Simulation summary

We ran r2SCAN on r2SCAN+rVV10 geometries on a surface Hf atom (bonded to 3 O, 4 F and H; 2.7 Å below the adsorbate-free surface's top heavy atom) beside intact adsorbed Si2H6 on am-HfO₂ with a surface F concentration of 6.7 at./nm² (coverage 0.84 per nm²) (remark: one small patch, and a learned potential made the glass; the surface is metastable, as it has a lower form) and found that its Bader charge of Hf (ground state) is 2.68 e and its Bader charge of Hf (with the core hole, counting its charge) is 2.84 e.